orthorhombic Co₃NP (space group Cmcm, orthorhombic) / DFT-PBEsol / lowest optical phonon at the zone centre (negative if imaginary): 136.9 cm⁻¹
orthorhombic intermetallic RuCoPtPd (space group Pmmm, orthorhombic) / DFT (r2SCAN) / calculated band gap: 0.0 eV
orthorhombic intermetallic CaYAg₂Ga₄ (space group Amm2, orthorhombic), -1.5% [100] uniaxial strain / DFT (r2SCAN) / longest distance from Y to its first shell of neighbours: 3.827 Å / mean transverse strain: 0.390 %
rhombohedral In₂Al₃AsBi₄ (space group R3m, rhombohedral) / PET-MAD-S 1.6 (machine-learned potential) / bulk modulus: 44 GPa
TiSHCl (space group R3m) / HSE06+D3 / calculated smallest direct gap: 2.341 eV / hole mass (harmonic mean over directions): 0.928 m_e
tetragonal Rb₂Cd₂AsBi (space group P4mm, tetragonal) / DFT-PBEsol / volume: 32 Å³/atom
tetragonal Zr₂IrNi₃Si₄ (zirconium iridium nickel silicide) (space group P4̄m2, tetragonal) / hybrid DFT (HSE06) / calculated band gap: 0.0 eV
Sb2S2Te (space group I4/mmm) / AM05 (remark: doubtful: it includes the strain energy of another functional's geometry) / formation energy: 0.0 eV/atom
SrIr3Al2 (space group P6/mmm) / SevenNet-0 (machine-learned potential) / shear modulus (Hill average): 36.43 GPa / Young's modulus (Hill average): 98.87 GPa / elastic constant C11: 156.0 GPa / elastic constant C12: 75.89 GPa / elastic constant C13: 101.2 GPa / elastic constant C33: 181.7 GPa
monoclinic C₄H₆O₂ (space group P2₁/c, monoclinic), at 3 GPa / rVV10 / calculated smallest direct gap: 4.686 eV
hexagonal MnFeGe (manganese iron germanide) (space group P6₃/mmc, hexagonal), at 9 GPa / WC / density of states within about 0.2 eV of the Fermi level: 0.711 states/eV per atom / spin polarisation near the Fermi level: 0.94 % / largest spin moment on one atom: 2.080 μB
orthorhombic intermetallic Ta₂Ni₅Pd₅ (space group Pmmm, orthorhombic) / PET-OMat-S (machine-learned potential) / formation energy: -0.3 eV/atom
trigonal intermetallic Hf₂Ni₃CuGa₂ (space group P3m1, trigonal) / PET-OMat-S (machine-learned potential) (remark: without LO-TO splitting) / highest zone-center phonon: 243 cm-1
alpha-cristobalite SiO2 (space group P41212) / DFT-PBEsol / hole mass (harmonic mean over directions): 1.785 m_e
orthorhombic Ag₂MnGaSe₄ (silver manganese gallium selenide) (space group Fmm2, orthorhombic) / TM / magnetic moment: 0.5 μB/atom
rhombohedral Rb₂MoWCl₁₂ (rubidium molybdenum tungsten chloride) (space group R3̄m, rhombohedral), (0001)-plane biaxial strain: +4.5% / DFT-PBEsol / magnetic moment: 0.1 μB/atom